DFT results

| Formula | Case | Functional | Remark | Energy of the transition state less that on the clean surface, both relative to the gas [eV] |
|---|---|---|---|---|
| reaction Ru(C6H6)(chd)* → Ru(cyclo[CH2CHCHCHCHCH])(C6H6)* + H* on Ru(10-15) precovered with 5.9 NH per nm² | 1.69 nm² cell, chd: 1,3-cyclohexadiene | r2SCAN+rVV10//rev-vdW-DF2 | the same calculation in rev-vdW-DF2 missed its lab check on clean surfaces' barriers; the barrier may be far too high, as the path may not begin at the reactant's lowest pose; the layer rearranges into a higher form than its reference, and a lower one may exist; the search may have missed a lower arrangement of the layer; DFT didn't follow the whole path; the clean surface's value is doubtful | 2.72 |
| SiH(CH₃)₃* → Si(CH₃)₃* + H* on Mo(110) already carrying 7.1 × 10¹⁴ CH₃/cm² | cell cross-section 1.12 nm^2 | rev-vdW-DF2 | this method missed its lab check on clean surfaces' barriers; the clean surface's value is doubtful | 0.40 |